monoclinic ZrO2 (space group P21/c), C on O's site next to a vacancy of O, charge +1, spin 1/2, on the O site with 4 Zr at a mean 2.21 Å and the O site with 3 Zr at a mean 2.09 Å, about C1 symmetry, nucleus: Zr with 6 O at 2.07 to 2.24 Å and 1 C at 2.38 Å, 2.38 Å from the atom with the most spin by PBEsol on HSE06 geometries (remark: this charge is never the stable one; the isotropic part is numerically unsure by about 3 MHz; the isotropic part lacks core polarization) → isotropic ⁹¹Zr hyperfine coupling a -40.1 MHz